{"formula": "cubic Al16 Pt7 Ti6", "sg": "Fm-3m", "case": "substitutional Au impurity at the Pt site (site 1 of 2), 1/7 substitution", "xc": "DFT-HSE06", "substitutional energy [eV]": 2.28}
{"formula": "rhombohedral Pt3 Te8", "sg": "R-3", "case": "(0001) slab, 10.8 Å thick", "xc": "DFT (LDA)", "WF [eV]": 4.89}
{"formula": "cubic Mo1 Nb6 Sn1", "sg": "Pm-3", "case": "substitutional Pb impurity at the Sn site, 1/4 substitution", "xc": "PET-OMAD-S (machine-learned potential)", "substitutional energy [eV]": 1.22}
{"formula": "orthorhombic Br5 K1 Tl4", "sg": "Immm", "case": "substitutional Se impurity at the Br site (site 1 of 3), 1/15 substitution", "xc": "DFT-PBEsol", "remark": "doubtful: it relaxed to a cell whose proportions differ from the given one's by over 8%", "substitutional energy [eV]": 2.20}